Calculated properties

formula  system  method  result
Al:HfO2 (polar Pca2_1, 12.5% cation substitution, dopants clustered on adjacent sites, compensating vacancies on 3.12% of O sites)  stress: 0, cell: Hf28Al4O62, polarization reversal path: lowest found without constraints, formula units switched: 32  r2SCAN+rVV10  transition-state volume per cation 33.02 Å3; calculated band gap (at the transition state) 3.92 eV
antipolar orthorhombic (Pbca) Hf0.5Zr0.5O2 with Si on 6.25% of the cation sites  clamped to the polar phase's (111) plane at -2% biaxial strain, in its own lowest orientation, one quasi-random Hf15Zr15Si2O64 cell  r2SCAN+rVV10  cell volume per cation 32.36 Å3; σ_∥ (mean in-plane stress, tensile positive) -4.9 GPa